the reaction cyclo[C(CHCH2)CHCHCHCHCH]* + O* → cyclo[C(CHCH)CHCHCHCHCH]* + OH* on Mo(111); harmonic transition-state theory on r2SCAN+rVV10//rev-vdW-DF2 (remark: the same calculation in rev-vdW-DF2 missed its lab check on barriers); log10 of the forward rate constant in s⁻¹ (200 °C, per site at unit coverages) 2.9; log10 of the forward rate constant in s⁻¹ (300 °C, per site at unit coverages) 4.7; log10 of the forward rate constant in s⁻¹ (400 °C, per site at unit coverages) 5.9; log10 of the backward rate constant in s⁻¹ (300 °C, per site at unit coverages) 9.4
H loss from adsorbed NH₃ to give NH₂* and H* on Rh(111) after preadsorption of 1.3 C5H5 per nm², slab area 1.57 × 10⁻¹⁴ cm² per cell; harmonic transition-state theory on RPBE//rev-vdW-DF2; log10 of the forward rate constant in s⁻¹ (200 °C) 0.0; log10 of the forward rate constant in s⁻¹ (300 °C) 2.2; log10 of the forward rate constant in s⁻¹ (400 °C) 3.8; log10 of the backward rate constant in s⁻¹ (300 °C, per site at unit coverages) 4.3; log10 of the reaction probability per collision from the gas (300 °C, if the layer doesn't block it) -10.1
reaction Ti(N(CH3)2)2N* → Ti(N(CH3)2)2* + N* on N/Ti-terminated TiN(100); harmonic transition-state theory on RPBE//rev-vdW-DF2 (remark: the program warned about an electronic state); log10 of the forward rate constant in s⁻¹ (200 °C) -20.4; log10 of the forward rate constant in s⁻¹ (300 °C) -14.5; log10 of the forward rate constant in s⁻¹ (400 °C) -10.4; log10 of the backward rate constant in s⁻¹ (300 °C, per site at unit coverages) 10.5
SiCl₃F(a) → SiCl₃(a) + F(a) step on the C49-TiSi₂(021) slab terminated by Si (bulk cell with a < c < b); harmonic transition-state theory on r2SCAN+rVV10//rev-vdW-DF2 (remark: the same calculation in rev-vdW-DF2 missed its lab check on barriers; DFT didn't follow the whole path); log10 of the forward rate constant in s⁻¹ (200 °C) 6.1; log10 of the forward rate constant in s⁻¹ (300 °C) 7.1; log10 of the forward rate constant in s⁻¹ (400 °C) 7.9; log10 of the backward rate constant in s⁻¹ (300 °C, per site at unit coverages) 1.7; log10 of the reaction probability per collision from the gas (300 °C) -6.3
the reaction Ta(NH2)Cl2* → Ta(NH)Cl2* + H* on N-terminated ε-TaN(10-11); harmonic transition-state theory on r2SCAN+rVV10//rev-vdW-DF2 (remark: the same calculation in rev-vdW-DF2 missed its lab check on barriers); log10 of the forward rate constant in s⁻¹ (200 °C) 3.7; log10 of the forward rate constant in s⁻¹ (300 °C) 5.3; log10 of the forward rate constant in s⁻¹ (400 °C) 6.5; log10 of the backward rate constant in s⁻¹ (300 °C, per site at unit coverages) -8.7
surface reaction CH₃NCHCH_ads → CH₃NCHC_ads + H_ads on CoSi(100), Co/Si termination; harmonic transition-state theory on rev-vdW-DF2 (remark: this method missed its lab check on barriers; the barrier may be too low, as DFT didn't follow the whole path); log10 of the forward rate constant in s⁻¹ (200 °C) 8.2; log10 of the forward rate constant in s⁻¹ (300 °C) 9.1; log10 of the forward rate constant in s⁻¹ (400 °C) 9.7; log10 of the backward rate constant in s⁻¹ (300 °C, per site at unit coverages) 7.5
the reaction RuCl2(CO)2* → RuCl2(CO)* + CO* on Ru(0001) precovered with 5.9 N per nm², 1.02 nm² cell; harmonic transition-state theory on rev-vdW-DF2 (remark: this method missed its lab check on clean surfaces' barriers; the barrier may be too high, as the path starts above the reactants' lowest state; the saddle has no imaginary mode on a rigid slab); log10 of the forward rate constant in s⁻¹ (200 °C) 0.9; log10 of the forward rate constant in s⁻¹ (300 °C) 2.9; log10 of the forward rate constant in s⁻¹ (400 °C) 4.3
reaction Al(CH3CH(CH2)CH3)(N(CH3)2)* → Al(N(CH3)2)* + CH3CH(CH2)CH3* on Al-terminated Al3Ti(110); harmonic transition-state theory on r2SCAN+rVV10//rev-vdW-DF2 (remark: the same calculation in rev-vdW-DF2 missed its lab check on barriers); log10 of the forward rate constant in s⁻¹ (200 °C) 2.2; log10 of the forward rate constant in s⁻¹ (300 °C) 4.2; log10 of the forward rate constant in s⁻¹ (400 °C) 5.6
splitting of chemisorbed RuCl₂(CO)₃ into adsorbed RuCl(CO)₃ and a chlorine adatom on Al-terminated RuAl(100); harmonic transition-state theory on optB88-vdW//rev-vdW-DF2 (remark: the same calculation in rev-vdW-DF2 missed its lab check on barriers; it probably has a faster way to split; no saddle, as the path falls straight to the products); log10 of the forward rate constant in s⁻¹ (200 °C) 10.6; log10 of the forward rate constant in s⁻¹ (300 °C) 10.9; log10 of the forward rate constant in s⁻¹ (400 °C) 11.2; log10 of the backward rate constant in s⁻¹ (300 °C, per site at unit coverages) 5.3; log10 of the reaction probability per collision from the gas (300 °C) 0.0
the reaction CHCHCHCHCHO* → CHCHCHCCHO* + H* on Cu(111); harmonic transition-state theory on RPBE//rev-vdW-DF2; log10 of the forward rate constant in s⁻¹ (200 °C) 4.2; log10 of the forward rate constant in s⁻¹ (300 °C) 5.7; log10 of the forward rate constant in s⁻¹ (400 °C) 6.8; log10 of the backward rate constant in s⁻¹ (300 °C, per site at unit coverages) 7.9
loss of one H atom from adsorbed CF₃C(O)CCOH to the Ir(211) surface, leaving CF₃C(O)CCO* and H*; harmonic transition-state theory on optB88-vdW//rev-vdW-DF2 (remark: the same calculation in rev-vdW-DF2 missed its lab check on barriers); log10 of the forward rate constant in s⁻¹ (200 °C) 6.6; log10 of the forward rate constant in s⁻¹ (300 °C) 7.8; log10 of the forward rate constant in s⁻¹ (400 °C) 8.6; log10 of the backward rate constant in s⁻¹ (300 °C, per site at unit coverages) 2.7; log10 of the reaction probability per collision from the gas (300 °C) 0.0
surface reaction CH₃CH(CH₃)NH_ads → CH₃CH(CH₃)N_ads + H_ads on NiSi(111), Ni/Si termination; harmonic transition-state theory on RPBE//rev-vdW-DF2; log10 of the forward rate constant in s⁻¹ (200 °C) 4.1; log10 of the forward rate constant in s⁻¹ (300 °C) 5.6; log10 of the forward rate constant in s⁻¹ (400 °C) 6.7; log10 of the backward rate constant in s⁻¹ (300 °C, per site at unit coverages) 4.3